First-principles data

When the dicalcium manganate(0 1 0) surface in Pbam (13.9 Å thin film) is calculated with MACE-MPA-0 (machine-learned potential), the surface energy is 1.51 J/m². We ran r2SCAN meta-GGA on the BaMg2AuAg(1 0 0) surface in I4mm (4.5 Å thin film) and found that its surface energy is 0.71 J/m². When the USbTe(1 0 0) surface in P4/nmm (10.6 Å thin film) is calculated with DFT (PBEsol), the surface energy is 0.97 J/m². When the (010) surface of InGa2Al2P5 in Cm (5.9 Å film) is calculated with r2SCAN meta-GGA, the surface energy is 0.96 J/m². When the SrCo2GeN(1 0 0) surface in Cmcm (5.8 Å thin film) is calculated with r2SCAN+rVV10, the surface energy is 1.77 J/m². When the La2NBi(1 0 0) surface in P4/nmm (7.2 Å thin film) is calculated with DFT (PBEsol), the surface energy is 0.95 J/m². When the LuSeO3F(0 1 0) surface in P21/m (3.4 Å thin film) is calculated with DFT (PBEsol), the surface energy is 0.56 J/m². We ran r2SCAN meta-GGA on the HfTiZnGa(1 0 0) surface in I-4m2 (6.2 Å thin film) and found that its surface energy is 1.77 J/m². We ran vdW-DF-C09 on the Nb4CoAs(1 0 1) surface in P4/mcc (3.9 Å thin film) (remark: doubtful: it includes the strain energy of another functional's geometry) and found that its surface energy is 2.44 J/m². We ran r2SCAN meta-GGA on the silver sulphide(1 0 0) surface in P212121 (8.8 Å thin film) and found that its surface energy is 0.19 J/m². We ran PET-OMAD-S (machine-learned potential) on the CaRuBN(1 0 0) surface in P4/nmm (7.1 Å thin film) and found that its surface energy is 1.75 J/m². When the tin niobate(0 0 1) surface in C2/c (11.1 Å thin film) is calculated with PET-OMAD-S (machine-learned potential), the surface energy is 0.74 J/m².